Q: What does SevenNet-l3i5 (machine-learned potential) give for tetragonal ZrTiCu (space group P4/nmm)?
A: The elastic constant C44 is 47.26 GPa, the Poisson's ratio (Hill average) is 0.364, the longitudinal speed of sound in a polycrystal is 4.884 km/s, the transverse speed of sound in a polycrystal is 2.258 km/s and the elastic Debye temperature is 293.9 K.